Within DFT (PBEsol), B1 Pr1 Pt4 (P6/mmm) is found to have an energy to lift an f electron into the empty bands, in the Hubbard-I limit of 3.8 eV.
Within DFT (PBEsol), In5 Ir1 Yb1 (P4/mmm) is found to have an energy to lift an f electron into the empty bands, in the Hubbard-I limit of 0.2 eV.